| Crystal | Symmetry | Case | Method | Theoretical band gap E<sub>g</sub> [eV] | lab value |
|---|---|---|---|---|---|
| Se4O9 | R-3 | - | DD-PBE0 | 3.10 | - |
| KAgF2 | P63/mmc | -1.5% biaxial strain in the (11-20) plane | PBEsol | 1.48 | - |
| ordered Ba<sub>0.5</sub>Ca<sub>0.5</sub> | Fd-3m | with the lattice vectors of BaSr | r²SCAN+SOC | 0.00 | - |
| CoAgCuBr<sub>4</sub> | I-4 | +3% uniaxial strain parallel to [110] | PBE0 | 3.79 | - |
| cesium iodide | P6<sub>3</sub>/mmc | - | DD-PBE0 | 6.42 | CsI (B2 (CsCl type), Pm-3m): band gap 6.4 eV (at zero pressure) |
| ZrTaCGe | P-6m2 | with the lattice vectors of HfZrCGe | HSE06 | 0.00 | - |
| CsClF6 | R-3m | - | DD-RSH-CAM | 6.94 | - |
| Ga<sub>3</sub>PSb<sub>2</sub> | Pmm2 | - | CAM-B3LYP | 2.93 | - |